{"formula": "VRuP2", "sg": "#26", "xc": "r²SCAN", "Ru quadrupolar coupling magnitude [MHz]": 77.0, "max. NQR freq. (Ru) [MHz]": 21.6}
{"formula": "NaCaNpCl6", "sg": "#163", "xc": "r2SCAN+U", "Ca quadrupolar coupling magnitude [MHz]": 0.801, "max. NQR freq. (Ca) [MHz]": 0.172, "main component Vzz of the EFG tensor at Cl [×10²¹ V/m²]": -4.15, "ηQ(Cl)": 0.42, "Cl quadrupolar coupling magnitude [MHz]": 8.20, "max. NQR freq. (Cl) [MHz]": 4.22}
{"formula": "FrPbSb", "sg": "#12", "xc": "r2SCAN+rVV10", "Sb quadrupolar coupling magnitude [MHz]": 188, "max. NQR freq. (Sb) [MHz]": 56.3}
{"formula": "Ra2LaCu2CoO7", "sg": "Pmmm", "xc": "r2SCAN+U", "Co quadrupolar coupling magnitude [MHz]": 126, "max. NQR freq. (Co) [MHz]": 26.4}
{"formula": "BiMgAuTe3", "sg": "#11", "xc": "r2SCAN+rVV10", "Mg quadrupolar coupling magnitude [MHz]": 10.1, "max. NQR freq. (Mg) [MHz]": 3.01}
{"formula": "TaNi2Ir", "sg": "#63", "xc": "r²SCAN", "Ni quadrupolar coupling magnitude [MHz]": 6.48, "max. NQR freq. (Ni) [MHz]": 3.54}
{"formula": "TiPd8Al2", "sg": "#12", "xc": "r²SCAN", "Al quadrupolar coupling magnitude [MHz]": 3.88, "max. NQR freq. (Al) [MHz]": 1.07}
{"formula": "InUCl6", "sg": "#148", "xc": "r2SCAN+U", "Cl quadrupolar coupling magnitude [MHz]": 11.9, "max. NQR freq. (Cl) [MHz]": 6.09}
{"formula": "LaAu2Zn", "sg": "#62", "xc": "r²SCAN", "Zn quadrupolar coupling magnitude [MHz]": 9.33, "max. NQR freq. (Zn) [MHz]": 2.72}
{"formula": "CaTiRuO6", "sg": "#147", "xc": "r²SCAN", "Ru quadrupolar coupling magnitude [MHz]": 20.0, "max. NQR freq. (Ru) [MHz]": 6.01}
{"formula": "TaICl3", "sg": "#71", "xc": "r2SCAN+rVV10", "I quadrupolar coupling magnitude [MHz]": 710, "max. NQR freq. (I) [MHz]": 209}
{"formula": "Ti3MoRu", "sg": "#63", "xc": "r²SCAN", "Ru quadrupolar coupling magnitude [MHz]": 12.9, "max. NQR freq. (Ru) [MHz]": 3.76}
{"formula": "BiCuO(AsO4)", "sg": "#2", "xc": "r2SCAN+U", "Cu quadrupolar coupling magnitude [MHz]": 102, "max. NQR freq. (Cu) [MHz]": 52.2, "main component Vzz of the EFG tensor at As [×10²¹ V/m²]": -2.75, "ηQ(As)": 0.71, "As quadrupolar coupling magnitude [MHz]": 20.7, "max. NQR freq. (As) [MHz]": 11.2}
{"formula": "TlMnBr2Cl", "sg": "P4/mmm", "xc": "r2SCAN+U+rVV10", "Cl quadrupolar coupling magnitude [MHz]": 20.6, "max. NQR freq. (Cl) [MHz]": 10.3}
{"formula": "MgAg8Ga6", "sg": "#148", "xc": "r²SCAN", "Ga quadrupolar coupling magnitude [MHz]": 16.6, "max. NQR freq. (Ga) [MHz]": 8.30}
{"formula": "TiNbZn4", "sg": "Pmmm", "xc": "r²SCAN", "Nb quadrupolar coupling magnitude [MHz]": 151, "max. NQR freq. (Nb) [MHz]": 25.1}